DFT results

Within PBEsol, Si: silicon with 3 B added and 4 Si removed, in charge state −1, structure fa67a6 is found to have an energy from the start of -0.93 eV.